DFT results

* amorphous InGaZnO4 of low density (5.24 g/cm³), In atom (bonded to 5 O; 3.69 Å from the defect) at interstitial H (charge +1; as a hydroxyl; nearest metals In at 2.6 Å, In at 2.7 Å, In at 2.7 Å, Zn at 2.7 Å and Zn at 3.6 Å): r2SCAN (remark: such values missed their lab check, which had only other elements; a learned potential made the glass) quadrupole coupling C_Q of ¹¹⁵In 325 MHz, field-gradient asymmetry η 0.47